Calculations on V3RuSi8 [P4/mmm, #123] with LDA yield a computed band-gap energy of 0.00 eV.
Calculations on ZnIn4Al2SiP8 [P2, #3] with r²SCAN+rVV10 yield a computed band-gap energy of 1.54 eV.